Computed values

- RbK3Na2As2 in P3m1: r2SCAN+rVV10 atomic volume 32.5 Å³/atom